an O dangling bond (backed by two Hf) with added H near the interface of amorphous HfO2 on monolayer WS2, 1.2 Å into the amorphous HfO2 from interface 2 | r²SCAN+rVV10 (remark: one site in one model; a lower structure may be missing; not checked against measurements) | passivation reaction energy (negative = exothermic) with H2 molecules as the reservoir, E_F at mid-gap of monolayer WS2: -1.35 eV
V_O with added H near the a-HfO2/a-Al2O3 interface, 0.9 Å into the amorphous HfO2 from interface 1 | DFT (r2SCAN) (remark: one site in one model; the defect moves or rebonds away from this site; a lower structure may be missing; the passivant doesn't stay bonded at the defect; includes a wider rearrangement of the stack; not checked against measurements) | passivation reaction energy referenced to H2 molecules, with the Fermi level at mid-gap of amorphous HfO2 (negative = exothermic): -0.02 eV
Si dangling bond with three N back-bonds plus an added H atom near the interface between Si3N4 and the polar faces of Al0.25Ga0.75N, 1.0 Å into the amorphous Si3N4 from interface 2, the N face, (000-1), of Al0.25Ga0.75N against Si3N4 | hybrid DFT (HSE06) (remark: one site in one model; a lower structure may be missing; not checked against measurements) | ΔE_rxn for passivation at E_F = (E_C + E_V)/2 of Al0.25Ga0.75N (molecular H2 reservoir, negative = exothermic): -0.30 eV
V_O carrying 2 extra H atoms near the amorphous SiO2/orthorhombic Hf0.5Zr0.5O2(100) interface, 0.6 Å into the amorphous SiO2 from interface 1 | DFT (r2SCAN) (remark: one site in one model; includes a wider rearrangement of the stack; not checked against measurements) | energy of the passivation reaction with H2 molecules (negative if exothermic), Fermi energy at mid-gap of o-phase Hf0.5Zr0.5O2: 0.14 eV
N on C's site with added H near the interface of nitrided SiO2 on the polar faces of 4H-SiC, 6.4 Å into the 4H-SiC from interface 1, the Si face, (0001), of 4H-SiC against nitrided SiO2 | DFT (r2SCAN) (remark: one site in one model; not checked against measurements) | defect passivation energy (products minus reactants) for a molecular H2 reservoir, with E_F midway between the VBM and CBM of 4H-SiC: 1.65 eV
V_O with added H near the a-HfO2/a-InGa3Zn2O8 interface, 2.0 Å into the amorphous HfO2 from interface 1 | DFT (r2SCAN) (remark: one site in one model; includes a wider rearrangement of the stack; a lower structure may be missing; the passivant doesn't stay bonded at the defect; its depth differs with its charge; not checked against measurements) | passivation reaction energy referenced to H2 molecules, with the Fermi level at mid-gap of amorphous InGa3Zn2O8 (negative = exothermic): -1.48 eV
an O vacancy with added 2 H near the interface of Si4O5N2 on Si(001), 4.7 Å into the amorphous Si4O5N2 from interface 1 | hybrid DFT (HSE06) (remark: one site in one model; its depth differs with its charge; not checked against measurements) | passivation reaction energy ΔE_r (products minus reactants, H2 molecules as the atom reservoir, E_F at mid-gap of Si): -2.67 eV
Al on Ga's site with added H near the interface of amorphous Al2O3 on β-Ga2O3(-201), 7.0 Å into the β-Ga2O3 from interface 1 | hybrid DFT (HSE06) (remark: one site in one model; its depth differs with its charge; not checked against measurements) | passivation reaction energy (negative if exothermic) exchanging atoms with H2 molecules (Fermi level at mid-gap of β-Ga2O3): -0.96 eV
P vacancy with added H near the interface of Al2O3 on In-terminated InP(001), 2.0 Å into the InP from interface 1, the upper cation-terminated (001) face of InP against Al2O3 | hybrid DFT (HSE06) (remark: one site in one model; includes a wider rearrangement of the stack; the passivant doesn't stay bonded at the defect; its depth differs with its charge; not checked against measurements) | ΔE_rxn for passivation at E_F = (E_C + E_V)/2 of InP (molecular H2 reservoir, negative = exothermic): 0.21 eV
Si on Ga's site with added H near the interface of Al2SiO5 on GaN(0001), 3.5 Å into the GaN from interface 1, the Ga face, (0001), of GaN against Al2SiO5 | hybrid DFT (HSE06) (remark: one site in one model; the passivant doesn't stay bonded at the defect; not checked against measurements) | ΔE_rxn for passivation at E_F = (E_C + E_V)/2 of GaN (molecular H2 reservoir, negative = exothermic): 1.12 eV
N on Si's site with added H near the interface of SiO2 on Si0.75Ge0.25(001) strained to Si, 8.1 Å into the Si0.75Ge0.25 from interface 1 | HISS (remark: one site in one model; the passivant doesn't stay bonded at the defect; not checked against measurements) | ΔE_rxn for passivation at E_F = (E_C + E_V)/2 of Si0.75Ge0.25 (molecular H2 reservoir, negative = exothermic): -0.56 eV
regular As-As bond + H, near the Al2O3/In0.5Ga0.5As(001) interface, As-terminated, 1.2 Å into the In0.5Ga0.5As from interface 2, the lower As-terminated (001) face of In0.5Ga0.5As against Al2O3 | hybrid DFT (HSE06) (remark: one site in one model; a lower state of another sort isn't counted; the passivant doesn't stay bonded at the defect; not checked against measurements) | ΔE_rxn for passivation at E_F = (E_C + E_V)/2 of In0.5Ga0.5As (molecular H2 reservoir, negative = exothermic): -0.48 eV